DFT results

| Formula | System | Method | Remark | Standard deviation over atoms of the initial-state O 1s shift [eV] | Lowest initial-state O 1s binding-energy shift (relative to their mean) [eV] | Highest initial-state O 1s binding-energy shift (relative to their mean) [eV] |
|---|---|---|---|---|---|---|
| amorphous In-Zn oxide (In:Zn = 5:1) | 102 O atoms, defect-free, quenched sample 5 | r²SCAN | not checked against measurements; a learned potential made the glass | 0.31 | -0.65 | 0.92 |
| amorphous indium zinc oxide with an atomic In:Zn ratio of 1:3 | 81 O atoms, defect-free, quenched sample 7 | r²SCAN | not checked against measurements; a learned potential made the glass | 0.31 | -0.80 | 0.60 |